According to r²SCAN, a Zn atom (bonded to 4 O; 3.24 Å from the defect) at an O vacancy holding one H (charge -1; as H on metal; the missing O was bonded to 3 In and 1 Ga; nearest metals Ga at 1.5 Å, Zn at 1.9 Å, Ga at 2.2 Å, Zn at 3.2 Å and Ga at 3.3 Å) in InGaZnO<sub>4</sub> in the amorphous phase (remark: not checked against measurements; a learned potential made the glass; metals trap two of the electrons, and in HSE06 such forms are almost never as stable as charge +1; without the cell's charged background, about 0.2 eV higher per unit of positive charge; with the core hole its sign may differ) has a Zn 1s binding energy shift in the initial-state approximation, relative to the Zn mean in the pristine film of 0.59 eV and a Zn 1s binding energy shift without final-state effects, relative to the same atom in the absence of the defect of -0.15 eV.